Simulation summary

Within transition-state theory on rev-vdW-DF2 on r2SCAN+rVV10 geometries, one S atom on free-standing monolayer h-BN with a single B vacancy whose 3 rim atoms are replaced by O (remark: not checked against measurements; bonds of the sheet break open; the atom probably desorbs more easily than it passes; rough, by a factor of ten or more; no tunnelling) is found to have a decimal logarithm of the 25 °C crossing rate in s⁻¹ over the through-sheet barrier from the as-landed state of -28.0 and a decimal logarithm of the 400 °C crossing rate in s⁻¹ over the through-sheet barrier from the as-landed state of -5.8. one O atom interacting with a free-standing 1H-WSe2 monolayer containing one V_Se on its top face was studied in transition-state theory on RPBE-D3(0) on r2SCAN+rVV10 geometries (remark: not checked against measurements; a lower site may be missing; the highest hop lies on one face, not in the crossing; rough, by a factor of ten or more; no tunnelling), where its log10 k_pen (s⁻¹), from where it lands from above, 25 °C equals -86.8 and its log10 k_pen (s⁻¹), from where it lands from above, 400 °C equals -30.8. Within transition-state theory on RPBE-D3(0) on r2SCAN+rVV10 geometries, one N atom on free-standing graphene with a divacancy whose 4 rim atoms are replaced by O (remark: not checked against measurements; bonds of the sheet break open; rough, by a factor of ten or more; no tunnelling) is found to have a decimal logarithm of the 25 °C crossing rate in s⁻¹ over the through-sheet barrier from the as-landed state of -15.4 and a decimal logarithm of the 400 °C crossing rate in s⁻¹ over the through-sheet barrier from the as-landed state of 0.6. Within transition-state theory on rev-vdW-DF2 on r2SCAN+rVV10 geometries, one Cl atom on free-standing graphene with a divacancy whose 4 rim atoms are replaced by N and O in turn (remark: not checked against measurements; bonds of the sheet break open; the atom probably desorbs more easily than it passes; rough, by a factor of ten or more; no tunnelling) is found to have a decimal logarithm of the 25 °C crossing rate in s⁻¹ over the through-sheet barrier from the as-landed state of -31.2 and a decimal logarithm of the 400 °C crossing rate in s⁻¹ over the through-sheet barrier from the as-landed state of -7.0.